First-principles data

Within r²SCAN ΔSCF on r²SCAN+rVV10 geometries, a Cl atom (bonded to 2 Ir of the surface) of the adsorbed product of the step MoCl4* → MoCl3* + Cl* (earlier: MoCl5 dissociates at its bond to Cl) on pristine Ir(111) (θ = 0.98 nm⁻²) (remark: not checked against measurements; the product may have lower forms) is found to have a Cl 2p3/2 BE shift (after adding the work function of the surface without adsorbates, reference: Cl attached to H in HCl vapor) of -3.75 eV, a Cl 2p3/2 BE shift, initial-state part (adsorbate-free surface WF added, reference: Cl bonded to H in gas-phase HCl) of 0.95 eV and an electronic relaxation part of the work-function-corrected chlorine 2p3/2 XPS shift vs. Cl attached to H in HCl vapour (Φ of the adsorbate-free surface added) of -4.70 eV. Within HSE06, V<sub>Zr</sub> in zircon-type ZrSiO<sub>4</sub> (charge -1, spin 1/2, about C1 symmetry, nucleus: Zr with 8 O at 1.98 to 2.38 Å, 2.38 Å from the atom with the most spin) (remark: this charge is never the stable one; the state is in doubt) is found to have an e²qQ/h (⁹¹Zr) of -48.7 MHz, a nuclear quadrupole coupling asymmetry η of 0.74, a Voronoi atomic spin population ρ of -0.009 electrons, a N<sub>s</sub>↑ − N<sub>s</sub>↓ in the atom's PAW sphere of -0.002 electrons, an integrated p spin density inside the atomic PAW sphere of -0.001 electrons and a d-orbital spin population in the atom's PAW sphere of -0.006 electrons. The etch step CF4(g) → CF3 (near the surface, with no covalent bond to it) + F (on 1 Cu), with the surface's Cu-Cu and Cu-Cu formed (CF4 breaking its C-F bond) on bare (111) surface of Cu<sub>2</sub>O (1.24 nm² surface cell) was studied in r²SCAN+rVV10 (remark: the surface is metastable, as it has a lower form; charges from the smooth valence density), where its net Bader charge on the atoms originating from the gas at the transition state equals -0.53 e and its sum of the Bader charges of the atoms from the gas phase (products adsorbed) equals -0.71 e. The V<sub>P</sub>–N<sub>P</sub> complex in zinc-blende InP [F-43m] (net charge +1 e) was studied in r2SCAN (remark: such values missed their lab check, which had only other elements; one k-point can split like atoms by about 0.3 eV), where its initial-state ΔBE(In 3d) vs. defect-free crystal (single atom at r = 1.6 Å from defect center) equals 1.09 eV, its initial-state ΔBE(In 3d) vs. defect-free crystal (single atom at r = 3.0 Å from defect center) equals 0.47 eV, its initial-state In 3d core-level binding-energy shift relative to the perfect crystal (single atom 3.1 Å from the defect center, lower value of the 2 inequivalent sites at that distance) equals 0.55 eV, its initial-state In 3d core-level binding energy shift relative to the pristine crystal for an atom 3.1 Å from the defect center (higher value of 2 inequivalent site types at that distance) equals 0.63 eV, its initial-state ΔBE(P 2p) vs. defect-free crystal (single atom at r = 3.3 Å from defect center) equals 0.34 eV and its initial-state ΔBE(In 3d) vs. defect-free crystal (single atom at r = 3.5 Å from defect center) equals 0.85 eV. gaseous NbF5(py) (name: pentafluoro(pyridine)niobium) was studied in G0W0@ωB97X-D3(BJ)//ωB97X-D3(BJ) (remark: not checked against measurements), where its IE of occupied level 7, numbered from the top with degenerate levels merged equals 14.5 eV, its IE of occupied level 8, numbered from the top with degenerate levels merged equals 14.8 eV, its IE of occupied level 9, numbered from the top with degenerate levels merged equals 15.1 eV, its IE of occupied level 10, numbered from the top with degenerate levels merged equals 15.5 eV, its IE of occupied level 11, numbered from the top with degenerate levels merged equals 15.9 eV and its IE of occupied level 12, numbered from the top with degenerate levels merged equals 16.0 eV. Within optB86b-vdW on r²SCAN geometries, vacancy-mediated migration of Na in NbN [P-6m2] (on the Nb sublattice, in a pair with one Nb vacancy) (remark: not checked against measurements; a structure wasn't relaxed in its final electronic state; activation energies built on it missed their lab check) is found to have an activation energy for migration within the (001) plane of 2.58 eV, an upper limit on the migration energy for diffusion in all three dimensions of 3.74 eV and a highest transition-state energy among the impurity hops, referenced to the ground-state impurity–vacancy complex of 0.69 eV. Within CCSD(T)//ωB97X-D3(BJ), the gas-phase ligand exchange SnH2(CH3)2 + SiH4 → SnH3(CH3) + SiH3CH3 (remark: not checked against measurements) is found to have a ΔH of reaction at 298 K of -11.4 kJ mol⁻¹. Within r²SCAN with half a core hole, an O atom (neighbours Zn at 1.89 Å (which has 3 O), Zn at 1.95 Å (4 O), Zn at 2.10 Å (5 O), In at 2.19 Å (5 O)) in amorphous indium-zinc oxide (1:5 In:Zn) (non-defective cell, melt-quench realization 6, spectrum broadened by 1 eV, photon energies calibrated using the experimental ZnO peak) (remark: not checked against measurements; a learned potential made the glass) is found to have an O K-edge absorption cross section at the 1st of 4 peaks of 0.97 Mb, an absolute height of the 2nd of 4 peaks in the oxygen K-edge absorption spectrum of 0.86 Mb, an O K-edge XANES peak cross-section (peak 3 of 4) of 0.80 Mb and a peak absorption cross section σ<sub>peak</sub> at the oxygen K edge (4th peak out of 4) of 0.86 Mb. Al on Si's site next to S on Si's site in diamond cubic Si [Fd-3m] (net spin 0 μB at charge +1 and 1 μB at charge 0) was studied in HSE06 (remark: such values missed their lab check), where its emission linewidth at 0 K for electron capture by the +1 charge state equals 0.03 eV and its luminescence band width at 0 K for capture of a hole by the defect with charge 0 equals 0.17 eV. Within G0W0@ωB97X-D3(BJ)//ωB97X-D3(BJ), gaseous InMe2Br (name: bromodimethylindium) (remark: not checked against measurements) is found to have an IE of occupied level 8, numbered from the top with degenerate levels merged of 22.1 eV, an IE of occupied level 9, numbered from the top with degenerate levels merged of 22.9 eV, an IE of occupied level 10, numbered from the top with degenerate levels merged of 24.7 eV and an IE of occupied level 11, numbered from the top with degenerate levels merged of 24.8 eV. The W<sub>Hf</sub>–Al<sub>Zr</sub> complex in ordered Hf<sub>0.5</sub>Zr<sub>0.5</sub>O<sub>2</sub> [Pc] (polar orthorhombic phase, Hf and Zr in alternate (001) planes, charge -1, spin 1, about C1 symmetry, nucleus: O with 1 W at 2.03 Å, 1 Hf at 2.12 Å and 1 Zr at 2.16 Å, 2.03 Å from the atom with the most spin) was studied in PBEsol on HSE06 geometries, where its a<sub>iso</sub>(¹⁷O) equals 2.90 MHz, its axial component of the ¹⁷O hyperfine tensor, (A∥ − A<sub>iso</sub>)/2 equals 2.16 MHz, its ¹⁷O quadrupolar coupling constant C<sub>Q</sub> equals 2.44 MHz and its Voronoi atomic spin population ρ equals 0.083 electrons. *NHN → *NH + *N over Pt(111) was studied in RPBE//rev-vdW-DF2, where its activation barrier relative to the adsorbed reactant equals 2.05 eV. Within r2SCAN, a Zn atom (bonded to 4 O; 3.31 Å from the defect) at interstitial H (charge +1; as a hydroxyl; nearest metals Zn at 2.5 Å, Ga at 2.5 Å, Zn at 2.5 Å, In at 2.7 Å and In at 2.7 Å) in a-In–Ga–Zn–O with cation ratio In:Ga:Zn = 2:1:2 (remark: such values missed their lab check; a learned potential made the glass; includes a lasting rearrangement of the glass) is found to have a ⁶⁷Zn quadrupole coupling constant (C_Q) of 22.1 MHz and an asymmetry parameter of the nuclear quadrupole interaction of 0.66. Within HSE06, Se on O's site in β-Ga2O3 [C2/m] (on the O site with 4 Ga neighbours at a mean 2.01 Å, net spin 0 μB at charge +6 and 1 μB at charge +5) (remark: it has rearranged away from the named sites; one charge is never the lowest (negative U); an unsure charge correction) is found to have a transition level (+5/+6) above E<sub>v</sub> of 1.32 eV and a transition level (+5/+6) below E<sub>c</sub> of 2.89 eV. Within PBEsol on r²SCAN geometries, Bi on Ta's site in amorphous Ta50Si20N30 (mean over sites) (remark: not checked against measurements; a learned potential made the glass) is found to have an E<sub>sub</sub> (vs. bulk Bi and bulk Ta) of 3.53 eV. Within CCSD(T)//ωB97X-D3(BJ), dissociative electron attachment to gas-phase ZrCl<sub>4</sub>(C<sub>2</sub>H<sub>4</sub>) producing ZrCl<sub>4</sub>⁻ and C<sub>2</sub>H<sub>4</sub> (remark: not checked against measurements) is found to have a thermochemical threshold at 0 K of -1.39 eV. The band of the bend of OH bonded to two Al (one mode per cell) at the reacting site after the step O-MoCl4* + H2O → O-MoCl3(OH)* + HCl (earlier: MoCl5 binds at O-H and loses Cl as HCl) on hydroxylated α-Al<sub>2</sub>O<sub>3</sub>(0001) with a bridging OH density of 15.3 nm⁻² (cell area 1.4 nm²) was studied in rev-vdW-DF2 (remark: such values missed their lab check in r2SCAN+rVV10; the product may have lower forms), where its vibrational frequency in the harmonic approximation equals 822 cm^-1. Within r2SCAN, the Sb<sub>Ge</sub>–Al<sub>Ge</sub> complex in diamond-cubic Ge [Fd-3m] (ground-state structure at each charge state q) is found to have a minimum principal component of the elastic dipole tensor for q = 0 (positive = expansive) of 5.7 eV, a P<sub>2</sub> (q = 0), elastic dipole tensor eigenvalue with P<sub>1</sub> ≤ P<sub>2</sub> ≤ P<sub>3</sub> (positive for expansion) of 6.3 eV and an elastic dipole tensor, max. principal value (q = 0, > 0 for expansion) of 6.3 eV. Within r²SCAN+rVV10, a single Na adatom on a bare TiO<sub>2</sub> anatase (101) slab is found to have a nearest-neighbor O distance at the lowest-energy site of 2.18 angstrom, an adatom z coordinate at its ground-state site, with the clean surface's topmost atom at z = 0 of 1.00 angstrom, a Bader charge at the most stable site of 0.91 e and an absolute Hirshfeld spin moment of the adatom at its most stable site of 0.00 Bohr magnetons. Co in place of Si at the coincidence-lattice heterointerface of C54 TiSi<sub>2</sub>(001) and Ti-terminated TiN(111) (a single solute atom per 1.38 nm², 7:19 in-plane cell ratio, misoriented by 4.2°, TiN strained -3.1%/-3.6%, shortest axis taken as a and longest as c) was studied in RPBE (remark: the same calculation in r2SCAN missed its lab check; an idealized interface, with no sites tried inside the TiN; may depend strongly on the coverage; the host has moments that may be an artifact; the interface was relaxed in a higher electronic state; the conductor would break within itself first), where its Rice-Wang ΔW<sub>sep</sub> per solute, solute retained on the cleaved TiSi<sub>2</sub> surface (< 0 embrittling) equals -0.34 eV. Within LAK, an extra H atom at an interstitial site in a stack of amorphous HfO<sub>2</sub> between TiN(001) electrodes (6.5 Å from the outer electrode plane, interface 1, amorphous HfO<sub>2</sub> region, 8.6×10¹³ per cm²) (remark: one site in one model; includes a wider rearrangement of the stack; only one void was searched; not checked against measurements) is found to have an E<sub>f</sub> at the electrode's E<sub>F</sub> (H<sub>2</sub> molecule reference) of 0.08 eV. Si2H6 adsorbed on α-cristobalite SiO2(101) with 4.9 F per nm² (coverage 0.61 per nm², intact) was studied in r²SCAN+rVV10, where its adsorption-induced vacuum level shift equals -0.07 eV. ZrN [Fm-3m] (stretched along [100] with all other stress components relaxed to a constant 2 GPa hydrostatic tension, stress and strain in excess of their hydrostatic values) was studied in PBEsol, where its true stress in tension at 1% strain equals 4.83 GPa, its true stress in tension at 2.5% strain equals 11.2 GPa, its true stress in tension at 5% strain equals 19.7 GPa and its true stress in tension at 7.5% strain equals 25.7 GPa. Be<sub>Zr</sub> in m-ZrO<sub>2</sub> (charge 0, atom: O with 1 O at 1.48 Å and 1 Zr at 2.15 Å, 1.9 Å from the defect) was studied in r2SCAN (remark: metastable, as the same atoms form a lower defect), where its net Bader charge on O in the ground state equals -0.68 e and its change in O Bader charge relative to the perfect crystal equals 0.62 e.